DFT results

We ran HISS+SOC on the (100) surface plane of tetragonal zirconium nickel copper silicide (ZrNiCuSi₂) [I4̄m2] (7.4 Å thick layer) and found that its work function φ is 4.46 eV. When a sheet of TaTe2 [P-6m2] (1 layer) is calculated with HSE06+D3(BJ), the work function φ is 5.04 eV. We ran GGA-PBEsol on the (0001) surface plane of hexagonal tricopper silicide (Cu₃Si) [P6₃/mmc] (10.2 Å thick layer) and found that its work function φ is 4.96 eV. We ran GGA-PBEsol on the (110) surface plane of monoclinic strontium copper germanide (SrCu₃Ge₂) [C2/m] (3.9 Å thick layer) and found that its work function φ is 3.50 eV.